DFT results

Compound	Space group	Case	Theory	Remark	Result
ordered Zr0.2Ti0.8N	#139	(110) slab, 6.4 Å thin film	DFT (LDA)	-	density of states N(E) averaged over approximately EF ± 0.2 eV 0.390 states/eV per atom
elemental silver	#166	-	DFT-PBEsol	-	density of states N(E) averaged over approximately EF ± 0.2 eV 0.275 states/eV per atom; average vF 12.93 10⁵ m/s
ScHf2C3	#164	-	DFT-PBEsol	-	density of states N(E) averaged over approximately EF ± 0.2 eV 0.316 states/eV per atom
Sc	Fm-3m	(111) surface, 5.4 Å film	SCAN	-	density of states N(E) averaged over approximately EF ± 0.2 eV 2.645 states/eV per atom
gallium(II) selenide	#194	-	WC	-	density of states N(E) averaged over approximately EF ± 0.2 eV 0.300 states/eV per atom
hcp lanthanum	-	(0001) slab, 8.9 Å thin film	DFT-r2SCAN	-	density of states N(E) averaged over approximately EF ± 0.2 eV 2.170 states/eV per atom
Rh3Te2	#63	(100) slab, 5.5 Å thin film	DFT-PBE	-	density of states N(E) averaged over approximately EF ± 0.2 eV 1.047 states/eV per atom
titanium	#225	(110) slab, 14.3 Å thin film	WC	-	density of states N(E) averaged over approximately EF ± 0.2 eV 1.614 states/eV per atom
rock-salt indium(III) phosphide	-	(001) slab, 13.8 Å thin film	DFT-PBE	-	density of states N(E) averaged over approximately EF ± 0.2 eV 0.580 states/eV per atom
YGa2	-	thin (11-20)-oriented layer, ≈8-Å-thick layer	DFT-PBE	doubtful	density of states N(E) averaged over approximately EF ± 0.2 eV 0.782 states/eV per atom
Co3NiSi4	P21	(001) surface, 8.9 Å film	DFT-PBE	-	density of states N(E) averaged over approximately EF ± 0.2 eV 0.501 states/eV per atom
ordered Zr0.5Ti0.5Si	#31	(100) slab, 5.6 Å thin film	DFT-PBE	-	density of states N(E) averaged over approximately EF ± 0.2 eV 0.544 states/eV per atom
TiAl2	Cmmm	(010) surface, 18.2 Å film	DFT-PBE	-	density of states N(E) averaged over approximately EF ± 0.2 eV 0.471 states/eV per atom
ordered Ca0.25Sr0.75	-	thin (111)-oriented layer, ≈14-Å-thick layer	DFT-r2SCAN	doubtful	density of states N(E) averaged over approximately EF ± 0.2 eV 1.260 states/eV per atom
TiFeB2	#31	(100) slab, 7.5 Å thin film	DFT-r2SCAN	not the ground state	density of states N(E) averaged over approximately EF ± 0.2 eV 0.499 states/eV per atom; spin polarization near the Fermi level 23.26 %; highest spin moment of any atom 1.995 Bohr magnetons
LuZr	#8	(010) slab, 8.2 Å thin film	DFT-PBEsol	-	density of states N(E) averaged over approximately EF ± 0.2 eV 1.315 states/eV per atom
AuCuSb2	-	thin (10-10)-oriented layer, thickness ≈ 11 Å, Pb substituted for the outermost Sb	DFT-PBEsol	-	density of states N(E) averaged over approximately EF ± 0.2 eV 0.312 states/eV per atom
Ti2CN	#166	(10-10) slab, 4.3 Å thin film	PW91	-	density of states N(E) averaged over approximately EF ± 0.2 eV 0.543 states/eV per atom
ordered WSe0.25Te1.75	#6	freestanding sheet, 2-layer slab	DFT (LDA)	-	density of states N(E) averaged over approximately EF ± 0.2 eV 0.223 states/eV per atom
rock-salt nickel hydride	-	(001) slab, 9.3 Å thin film	PW91	doubtful	density of states N(E) averaged over approximately EF ± 0.2 eV 0.538 states/eV per atom
ReSSe	#164	freestanding sheet, 4-layer slab	r2SCAN+rVV10	-	density of states N(E) averaged over approximately EF ± 0.2 eV 0.616 states/eV per atom
Heusler Ru2FeSn	-	(110) slab, 6.5 Å thin film	DFT-PBEsol	-	density of states N(E) averaged over approximately EF ± 0.2 eV 1.081 states/eV per atom; spin polarization near the Fermi level 10.52 %; highest spin moment of any atom 2.961 Bohr magnetons
1T-platinum diselenide	#164	-	DFT-PBE	-	density of states N(E) averaged over approximately EF ± 0.2 eV 0.238 states/eV per atom; average vF 4.787 10⁵ m/s
Mn2PAs	Pmc21	(010) surface, 11.8 Å film	AM05	-	density of states N(E) averaged over approximately EF ± 0.2 eV 0.632 states/eV per atom; spin polarization near the Fermi level -4.91 %; highest spin moment of any atom 3.016 Bohr magnetons